First-principles data

FrOH·H2O in Cmc21, orthorhombic by r²SCAN -> valence-band separation Ev1 − Ev2 0.00 eV
SiOF2 in Pbcm, orthorhombic by r2SCAN+rVV10 -> valence-band separation Ev1 − Ev2 0.00 eV
(N2H6)(BF4)2 in P-1, triclinic by r2SCAN+rVV10 -> valence-band separation Ev1 − Ev2 0.01 eV
Cs3CaMg2Cl9 in P-3m1, trigonal by r2SCAN+rVV10 -> valence-band separation Ev1 − Ev2 0.00 eV